Q: What does DFT-PBEsol give for WTiSiGe₃ (C2)?
A: The energy of formation is -0.29 eV per atom.